| Crystal | Space group | Method | Remark | CoNi$_{2}$B$_{3}$–FeNi$_{2}$B$_{3}$ mixing energy (C2/m endmembers as reference) [meV/atom] |
|---|---|---|---|---|
| monoclinic FeCoNi$_{4}$B$_{6}$ | Cm | r²SCAN | doubtful: it includes the strain energy of another functional's geometry | -4.131 |